Bi2ScO4Cl in P4/mmm; r2SCAN+rVV10; formation energy -2.2 eV/atom
LiTi4Si4 in C2/m; r²SCAN; volume 15 Å³/atom